DFT results

one-shot HSE06 on r²SCAN+rVV10 orbitals and geometries gives a freestanding (101)-oriented Hf0.5Zr0.5O2 thin film 8 cation layers thick, cut from the ferroelectric orthorhombic Pca2_1 phase (c-axis polarization, Hf and Zr occupying alternate planes, 1×2 lateral cell, adsorbed OH⁻ on the positive face and H⁺ on the negative face, each at a coverage of 3 per 74 Å²) (remark: not checked against measurements; the bare film is only metastable; sensitive to the arrangement of H) a Δ(E_vac − E_VBM) relative to the bare film (bulk VBM, mean of the two faces) of -0.66 eV.
one-shot HSE06 on r²SCAN+rVV10 orbitals and geometries predicts that a freestanding (011)-oriented ZrO2 thin film 8 cation layers thick, cut from the ferroelectric orthorhombic Pca2_1 phase (polar axis along c, 2 H2O adsorbed on each surface and 1 H⁺ transferred from the positive to the negative surface per 38 Å² cell) (remark: not checked against measurements; the bare film is only metastable; sensitive to the arrangement of H) has a Δ(E_vac − E_VBM) relative to the bare film (bulk VBM, mean of the two faces) of 0.55 eV.
r²SCAN+rVV10 gives a freestanding (101)-oriented HfO2 thin film 8 cation layers thick, cut from the ferroelectric orthorhombic Pca2_1 phase (36 Å² surface cell with 1 O chemisorbed on each side in a peroxide configuration, polar along [001]) (remark: not checked against measurements; the bare film is only metastable; it may have no barrier to the lower form; only metastable) a Δ(E_vac − E_VBM) relative to the bare film (bulk VBM, mean of the two faces) of 0.84 eV.